monoclinic HZO (space group Pc, monoclinic), nearest-neighbor F_O–Al_Zr pair, polar orthorhombic phase, Hf and Zr in alternate (001) planes, charge 0, on the O site with 2 Zr at 2.04 to 2.16 Å and 1 Hf at 2.13 Å, atom: Hf with 6 O at 2.01 to 2.19 Å and 1 F at 2.39 Å, 2.4 Å from the defect by HSE06 ΔSCF on r2SCAN geometries (remark: such values missed their lab check, which had only other elements; the frozen core may make Hf's shifts 10 to 20% too large) => Hf 4f XPS chemical shift relative to the defect-free host 0.26 eV
the gas-phase dissociative ionization e⁻ + TiCl3(OH) → TiCl2(OH)⁺ + Cl + 2 e⁻ by B2GP-PLYP-D3(BJ)//ωB97X-D3(BJ) (remark: not checked against measurements) => 0 K thermochemical limit for the reaction 12.38 eV
beta-silicon nitride, Y_Si center, charge 0, spin 1/2, about Cs symmetry, nucleus: Y with 5 N at 2.08 to 2.84 Å, part of the defect, 2.17 Å from the atom with the most spin by PBEsol on HSE06 geometries => Voronoi spin population of the atom -0.003 electrons
first intermediate in the aqueous cleavage of the Ge-H bond of Ge(OH)3-H by F⁻, 3 further explicit waters, etchant at 1 mol/L, associative path; at this point: adduct by B3LYP-D4/C-PCM => Ge-H bond distance (bond to the leaving group) 1.534 Å, Ge–F bond distance (new bond) 1.945 Å, ∠(new ligand–central atom–leaving group) 89 °
amorphous InGaZnO4 of low density (5.24 g/cm³), In atom (neighbours O at 2.02, 2.05, 2.15, 2.19 and 2.26 Å; nearest metal Ga at 2.88 Å), defect-free, quenched sample 6 by HSE06 ΔSCF on r2SCAN geometries (remark: not checked against measurements; a learned potential made the glass) => E_B(In 3d) − ⟨E_B(In 3d, defect-free film)⟩ 0.24 eV
amorphous SiO2 surface with an OH density of 4.1 nm⁻², reaction O-H* + Mo(NtBu)2(NMe2)2 → O-Mo(NtBu)(NHtBu)(NMe2)2* (Mo(NtBu)2(NMe2)2 = bis(tert-butylimido)bis(dimethylamido)molybdenum), 1.45 nm² supercell by optB88-vdW//r2SCAN+rVV10 (remark: r2SCAN+rVV10 missed its lab check on barriers; a lower path may exist; one patch of a glass that a learned potential made; the adsorbed and transition states count from slightly different forms of the surface; the reference surface relaxed to a lower form; the slab has a lower form) => activation barrier relative to the adsorbed state 0.01 eV
SiC (space group F-43m), Frank partial of interstitial type, Burgers vector 1/3⟨111⟩, line along ⟨110⟩, fault plane (111), lowest core structure found, dipole array with cores 15 Å apart by dielectric-dependent r2SCAN hybrid on r2SCAN geometries (remark: not checked against measurements; the cell has little or no gap, so it may not be converged; an electronic state is unsure) => average line energy of the C- and Si-terminated dislocation cores, sum of core, elastic strain and fault terms 2.722 eV/Å
hydrogen transfer from adsorbed TaH2 to the N-terminated ε-TaN(10-11) surface to form adsorbed TaH by optB88-vdW//rev-vdW-DF2 (remark: this method puts whole depositions too far uphill) => energy of reaction with all species adsorbed separately 0.03 eV
bcc Mo(211) capped with a thin melt-quenched Al2O3 layer, layer atom density 51 per nm², sample mean (N = 2), simulation cell area 146 Å² by r²SCAN (remark: not checked against measurements; a learned potential made the layer) => fraction of reflected electrons with conserved in-plane wavevector 0.41, R_inter (fraction of electrons reflected into another band) 0.41
HfCl4 on the bare platinum (111) surface, undissociated, 0.94 molecules/nm² by r2SCAN+rVV10 => distortion energy of the surface on adsorption 0.21 eV, E_def(adsorbate) 2.52 eV, ΔE_int of the deformed adsorbate and slab -4.74 eV, dispersion component of the adsorption energy from the nonlocal correlation functional -0.80 eV, adsorption-induced change in zero-point energy 0.02 eV, highest adsorbate harmonic frequency 367 cm-1
Pca2₁ ZrO2 with 6.25% Sc on cation sites, compensated by vacancies on 1.56% of O sites, (111) film, in-plane biaxial strain -3%, a single quasi-random Zr30Sc2O63 configuration by r2SCAN+rVV10 (remark: not checked against measurements) => cell length a 5.190 Å, lattice constant b 5.006 Å, lattice constant c 5.055 Å
clean Cu(111) surface after uptake of 1.5 I atoms/nm², reaction I(g) → I(surface), 0.66 nm² surface cell by RPBE//r2SCAN+rVV10 (remark: r2SCAN+rVV10 missed its lab check) => cumulative average reaction energy up to this coverage, starting from zero -2.18 eV
bridged organosilica glass (SiCOH) with 25% CH2 and 75% O bridges (simulated as Si32C16O48H32), one triplet O2 molecule, at one cell's bottleneck, in a ring of 7 Si, 1 C and 6 O atoms, centred 2.02 Å from the nearest atom of the undisturbed glass, closest contact O to H 2.19 Å, at the transition state by r2SCAN+rVV10 (remark: the glass is a bond-switching model; the search can miss sites where the gas takes an electron or reacts) => highest harmonic vibrational wavenumber of the guest in the rigid glass 1620 cm-1, guest harm. vib. freq. (2nd highest, glass fixed) 270 cm-1, 3rd highest harmonic frequency of the guest (host atoms fixed) 250 cm-1, 4th highest harmonic frequency of the guest (host atoms fixed) 200 cm-1, 5th highest harmonic frequency of the guest (host atoms fixed) 140 cm-1
H2O adsorbed on Cl-terminated Si(111), with one Cl on each top Si atom, undissociated, 0.87 molecules/nm² by RPA@PBEsol//r2SCAN+rVV10 (remark: not checked against measurements) => adsorption energy, negative when adsorption is favourable -0.08 eV
hydroxylated (0001) surface of hexagonal La2O3 with 10.0 OH groups per nm², Zr atom (in C9H17N2Zr; bonded to 2 N and 5 C, and to 2 O of the surface) of the adsorbed product of the step O-H* + ZrCp(NMe2)3 → O-Zr(C5H5)(NMe2)2* + HNMe2, coverage 0.83 × 10¹⁴ cm⁻² by r2SCAN+rVV10 (remark: one of several forms of this termination; the surface is metastable, as it has a lower form; the product may have lower forms) => z coordinate relative to the highest non-hydrogen atom of the slab without adsorbate 1.6 Å
Al(C2H5)Br(a) → AlBr(a) + C2H5(a) at the Al-terminated Al3Ta(110) surface by r2SCAN+rVV10//rev-vdW-DF2 (remark: the same calculation in rev-vdW-DF2 missed its lab check; the saddle has no imaginary mode on a rigid slab) => activation barrier relative to the adsorbed reactant 0.92 eV
amorphous Ta2O5 surface with an OH density of 4.7 nm⁻², reaction O-H* + MoO2Cl2 → O-MoO2Cl* + HCl at a full inhibitor layer of butanethiol (bound by BuSH + OH* → C4H9S* + H2O; 3.1 per nm²), less one molecule per cell,, 1.27 nm² supercell by optB88-vdW//r2SCAN+rVV10 (remark: not checked against measurements; one patch of a glass that a learned potential made; the separated products may be too high; the slab has a lower form) => reaction energy from the separated reactants to the separated products -0.44 eV
HN(CH3)2 adsorbed on Si-terminated NbSi2(10-12) by rev-vdW-DF2 (remark: this method missed its lab check) => surface binding energy of the adsorbate, E_b (negative if bound) -1.17 eV, ΔE_f (vs. CH4(g), NH3(g), H2(g)) 0.72 eV
adsorbate-free Ru(0001), O atom (bonded to O, and to 2 Ru of the surface) of intact adsorbed O2, coverage 0.99 × 10¹⁴ cm⁻² by r2SCAN ΔSCF on r2SCAN+rVV10 geometries (remark: not checked against measurements; at best metastable, as a reacted form is lower) => O 1s chemical shift from oxygen bonded to 2 H in the free H2O molecule, vacuum-referenced by adding the adsorbate-free surface's work function -3.82 eV, initial-state O 1s binding energy shift (vs. O bound to 2 H in gaseous H2O, work function of the adsorbate-free surface added) 2.64 eV, core-hole relaxation component of the oxygen 1s binding energy shift relative to O bonded to 2 H in an isolated H2O molecule, vacuum-aligned by adding the work function of the adsorbate-free slab -6.46 eV
4H-SiC with SiO2 films on its polar faces (model 3), C atom (bonded to 4 Si at 1.88 to 2.02 Å; 2.0 Å from the defect's centre; 1.2 Å into the 4H-SiC from the interface at the Si face (0001) of 4H-SiC) at a Si dangling bond (backed by three C) (charge -1; 0.4 Å into the 4H-SiC from the interface at the Si face (0001) of 4H-SiC) in a stack by PBEsol ΔSCF on HSE06 geometries (remark: atoms' shifts narrowly missed their lab check; one small model of the interface) => ΔBE(C 1s) vs. the interior average of defect-free 4H-SiC -0.51 eV, initial-state C 1s CLS vs. the mean line of the defect-free 4H-SiC interior -0.44 eV, core-hole relaxation contribution to the C 1s chemical shift vs. the defect-free 4H-SiC interior average -0.07 eV
aqueous-phase deprotonation step [Ti(C6H4O2)(OH)2(H2O)2] → [Ti(C6H4O2)(OH)3(H2O)]⁻ + H⁺, ligand, in any protonation state: catecholate by DLPNO-CCSD(T)/CBS//B3LYP-D4 plus ωB97M-V/SMD solvation with no outer waters and a literature proton hydration energy (remark: the same calculation in ωB97M-V/SMD missed its lab check; the method's mean absolute error on like measurements is 4.4 log units) => dissociation constant (pKa, 25 °C) 5.3
amorphous form of Ga2O3, O atom (bonded to 3 Ga; 2.66 Å from the defect) at an O vacancy (charge 0; the missing O was bonded to 4 Ga; nearest metals Ga at 1.5 Å, Ga at 1.8 Å, Ga at 2.3 Å, Ga at 2.3 Å and Ga at 3.4 Å) by LAK on r2SCAN geometries (remark: such values missed their lab check; a learned potential made the glass) => ¹⁷O NMR quadrupolar coupling parameter C_Q -3.91 MHz
wurtzite AlN alloyed with Zn and Ti at 16.7% and 16.7% of the cation sites, respectively, no applied stress, one SQS realization with cell contents Al32Zn8Ti8N48, uniformly poled (one domain) by r²SCAN (remark: not checked against measurements) => elastic stiffness constant C11 339 GPa, elastic stiffness constant C12 140 GPa, elastic stiffness constant C13 119 GPa, elastic stiffness constant C33 298 GPa, elastic stiffness constant C44 97 GPa
In-Ga-O in the amorphous phase (In:Ga at. ratio 3:1), In atom (bonded to 5 O; 2.70 Å from the defect) at interstitial H (charge -1; as a hydroxyl; nearest metals In at 2.7 Å, In at 2.7 Å, In at 2.7 Å, Ga at 2.8 Å and In at 3.2 Å) by LAK on r2SCAN geometries (remark: such values missed their lab check, which had only other elements; a learned potential made the glass; metals trap two of the electrons, and in HSE06 such forms are almost never as stable as charge +1; includes a lasting rearrangement of the glass) => C_Q (e²qQ/h) of ¹¹⁵In 129 MHz
(100) HfF4, reaction HfCl* + 3 F* → Hf vacancy + HfF3Cl(g) at a top Hf atom (originally bonded to 6 F), 1.52 nm² surface cell by RPBE//r2SCAN+rVV10 (remark: not checked against measurements) => E_des of the etch product 0.66 eV
In-Ga-O in the amorphous phase (In:Ga at. ratio 1:1), O atom (bonded to 1 In and 2 Ga at 1.81 to 2.22 Å), pristine, quenched model 4 by r2SCAN with semicore states (remark: such values missed their lab check; a learned potential made the glass) => ¹⁷O NMR quadrupolar coupling parameter C_Q 5.97 MHz
gas-phase reaction WOBr4 → WOBr3 + Br by optB88-vdW//PBE0-D3(BJ) (remark: not checked against measurements) => ΔH_rxn at 298 K 234.4 kJ mol⁻¹
clean Si0.5Ge0.5(001)-2×1, band of the Si-H stretch of SiH bonded to two Ge and Si (one mode per cell) at the reacting site after the step GeH4(g) → GeH3* + H* (at the two atoms of one dimer (bare Si and bare Si)), 2.5 nm² cell by rev-vdW-DF2 (remark: the product may have lower forms) => harmonic frequency ω 2070 cm-1
clean (110)-oriented RuAl surface, surface Ru atom (bonded to 6 Al and 4 Ru, and to Cl of the adsorbate; 0.1 Å above the adsorbate-free surface's top heavy atom; one of 2 alike) beside intact adsorbed SiCl4, coverage 1.00 × 10¹⁴ cm⁻² by PBEsol ΔSCF on r2SCAN+rVV10 geometries (remark: its lab check passed, but had no case like this; at best metastable, as a reacted form is lower) => Ru 3d5/2 binding energy shift relative to the substrate peak 0.00 eV
cleavage of SiH3SiH* into SiH3* and SiH* on IrSi(011) terminated by Si (axis convention b < a < c) by harmonic transition-state theory on optB88-vdW//rev-vdW-DF2 (remark: the same calculation in rev-vdW-DF2 missed its lab check on barriers) => log10 k_fwd (s⁻¹) at 200 °C 4.7, log10 k_fwd (s⁻¹) at 300 °C 6.1, log10 k_fwd (s⁻¹) at 400 °C 7.0, base-10 logarithm of the per-site reverse rate constant in s⁻¹ at 300 °C and unit coverages 0.7
V_O defect in amorphous Ga-Zn oxide, Ga/Zn = 1/5, 150-atom cell, configuration 5, Fermi energy at the conduction band edge, ½O2 reference by DD-PBE0 (remark: a learned potential made the glass; not checked against measurements) => formation energy of the most favorable site in the +2 charge state 4.05 eV, formation energy of the most favorable site in the 0 charge state 2.92 eV
monoclinic hafnia, Ni_Hf center, charge +1, spin 1/2, about C1 symmetry, nucleus: Ni with 6 O at 1.84 to 2.06 Å, part of the defect, 1.95 Å from the atom with the most spin by PBEsol on HSE06 geometries (remark: a lower, rearranged state exists; the ground state is unsure) => Voronoi spin population of the atom 0.008 electrons